{"compound": "the gas-phase reaction YFCl2 → YCl2 + F", "method": "PBE0-D3(BJ)", "d(Y-F) to the leaving ligand in the reactant [Å]": 1.962, "sum of Wiberg-Mayer bond orders to the leaving ligand": 0.81, "relaxed force constant of the dissociating bond [N/m]": 327, "Bader charge of the leaving ligand in the reactant [e]": -0.75, "non-ZPE-corrected dissociation energy to fragments in their unrelaxed geometries [kJ/mol]": 649}